{"formula": "Ir₂CaSr₃O₉", "sg": "P2₁/c", "case": "(001) facet, top layer half a layer of Sr₂Ca₂, then O, O, O, O, O, O, Sr₂Ir₂, O, O, O, O, O, O, Sr₂Ir₂, O, O, O, O, O, O and Sr₂Ca₂", "xc": "r2SCAN", "work function [eV]": 2.41}
{"formula": "CrHgPb₂O₆", "sg": "P1̄", "case": "(001) facet, top layer O, then PbO, from the bulk band edges", "xc": "r2SCAN+rVV10", "electron affinity [eV]": 4.59}
{"formula": "MoS₁.₇₇₈Se₀.₂₂₂", "sg": "P6₃/mmc", "case": "random solid solution", "xc": "r2SCAN+rVV10", "mean nearest neighbour distances (Mo–Se) [Å]": 2.52, "mean nearest neighbour distances (Mo–S) [Å]": 2.40}
{"formula": "Sr₂NO₆H₃", "sg": "P6̄2m", "case": "yttrium substituting for strontium, equilibrated with the crystal's decomposition phases", "xc": "r2SCAN with HSE06 band edges", "remark": "further charges may be stable", "formation energy with Fermi level in mid gap [eV]": 0.90}